| compound | functional | remark | Ru-I distance (new bond in the first product) [Å] | Ru-I Mayer bond order (new bond in the first product) | Hirshfeld charge on the Ru in the first product [e] |
|---|---|---|---|---|---|
| vapor-phase ligand metathesis of RuCl₄ with AlI₃ giving RuCl₃I and AlClI₂ | ωB97X-D3(BJ) | a ground state's spin is unsure | 2.47 | 1.24 | 0.44 |